DFT results

Crystal & Space group & Theory & Incompressibility [GPa] \\
\hline
TiTaMn2 & P4/mmm & r²SCAN & 201 \\
BaLa2MgRu & P4/mmm & r²SCAN & 38 \\
NaMoSbO5 & P21/c, no. 14 & r²SCAN & 42 \\
Cu3(PO4)F3 & R3, no. 146 & r²SCAN & 44 \\
barium iridium oxide Ba6IrO2 & C2/c, no. 15 & r2SCAN+rVV10 & 10 \\
palladium zinc phosphide Pd6Zn2P & P-62m, no. 189 & r²SCAN & 158 \\
Rh-In-Sn compound Rh3In2Sn2 & R-3m, no. 166 & r²SCAN & 135 \\
TlLaSe2 & R-3m & r2SCAN+rVV10 & 41 \\